Simulation summary

formula & symmetry & system & functional & remark & result \\
\hline
dissociation of adsorbed SiCl$_2$F into SiClF* and Cl* on Si-terminated Mo$_3$Si(110) & - & - & harmonic transition-state theory on RPBE//rev-vdW-DF2 & - & log10 of the forward rate constant in s⁻¹ (200 °C) 7.8; log10 of the forward rate constant in s⁻¹ (300 °C) 8.7; log10 of the forward rate constant in s⁻¹ (400 °C) 9.3; log10 of the backward rate constant in s⁻¹ (300 °C, per site at unit coverages) 11.1 \\
dissociation of adsorbed SiClN(CH$_3$)$_2$ into SiN(CH$_3$)$_2$* and Cl* on Si-terminated NbSi$_2$(10$\bar{1}$2) & - & - & harmonic transition-state theory on r2SCAN+rVV10//rev-vdW-DF2 & the same calculation in rev-vdW-DF2 missed its lab check on barriers & log10 of the forward rate constant in s⁻¹ (200 °C) 4.7; log10 of the forward rate constant in s⁻¹ (300 °C) 6.2; log10 of the forward rate constant in s⁻¹ (400 °C) 7.3; log10 of the backward rate constant in s⁻¹ (300 °C, per site at unit coverages) 1.6 \\
boron-doped GaN, hexagonal BN-like polymorph with planarity enforced, 16.7% cation-site doping & - & lattice-matched in plane to wurtzite (0001), biaxially strained by +3%, one SQS supercell (Ga$_{40}$B$_8$N$_{48}$) & HSE06 on r2SCAN+rVV10 geometries & not checked against measurements & highest filled level relative to the wurtzite film's (aligned at the anions) 0.24 eV; lowest empty level relative to the wurtzite film's (aligned at the anions) -0.13 eV \\
ZnO (wurtzite), Li content 8.33% and B content 8.33% of cation sites & - & relaxed lattice parameters and positions (zero stress), one Zn$_{40}$Li$_4$B$_4$O$_{48}$ SQS, no configurational averaging & r2SCAN+rVV10 & - & effective coordination number of O 3.2; mean bond length of O 1.808 Å \\
hydroxylated monoclinic HfO$_2$(001) surface with a bridging OH density of 7.6 nm⁻² & - & reaction O-H* + MoO2Cl2 → O-MoO2Cl* + HCl (first ligand exchange), slab model with a 1.06 nm² lateral cell & RPBE//r2SCAN+rVV10 & r2SCAN+rVV10 missed its lab check on barriers; a lower path may exist & activation barrier (from the adsorbed state) 1.40 eV; transition-state energy (relative to the separated reactants) 1.18 eV; reverse barrier (from the adsorbed products) 1.22 eV \\
CCN/Ir(111) & - & - & rev-vdW-DF2 & - & net Bader charge on the adsorbate -0.47 e; work function change on adsorption (one adsorbate per 1.03 nm²) 0.76 eV; highest harmonic wavenumber of the adsorbate 2164 cm-1 \\
SrTiO$_3$ (strontium titanium oxide) & Pm$\bar{3}$m & cubic perovskite structure, relaxed shear deformation along [001] on (110) & r²SCAN & in r2SCAN the structure is unstable, or nearly so, even before it's strained & volume change (at 21% shear strain) 1.1 %; volume change (at 24.5% shear strain) 1.6 %; volume change (at 28% shear strain) 2.3 %; volume change (at 31.5% shear strain) 3.3 %; volume change (at 35% shear strain) 4.4 %; volume change (at 38.5% shear strain) 6.0 % \\
gas-phase ion-pair formation e⁻ + Si(vinyl)Cl3 → SiCl3⁻ + C2H3⁺ + e⁻ & - & - & PBE0-D3(BJ)//ωB97X-D3(BJ) & not checked against measurements & thermochemical threshold energy at 0 K 10.04 eV \\
gas-phase ion-pair formation e⁻ + GeCl(NMe2)2 → Ge(NMe2)2⁺ + Cl⁻ + e⁻ & - & - & PBE0-D3(BJ)//ωB97X-D3(BJ) & not checked against measurements & thermochemical threshold energy at 0 K 6.03 eV \\
clean TiN(100) & - & C atom (bonded to 2 C and N) of intact adsorbed aniline, at a coverage of 0.86/nm² & PBEsol ΔSCF on r2SCAN+rVV10 geometries & its lab check passed, but had no case like this & core-level C 1s binding energy (from the Fermi level, calibrated to one measured line) 286.17 eV \\
gas-phase dissociative electron attachment e⁻ + ZrCp2Me → ZrCpMe⁻ + Cp & - & - & ωB97M-V//ωB97X-D3(BJ) & not checked against measurements; a ground state's spin is unsure & thermochemical threshold energy at 0 K 4.39 eV \\
reactant complex of the gas-phase oxidative addition CoCp(CO) + NH3 → CoH(NH2)Cp(CO) & - & 2S+1 = 3 & ωB97M-V//ωB97X-D3(BJ) & not checked against measurements & enthalpy at 298 K relative to the separated reactants -53.8 kJ/mol \\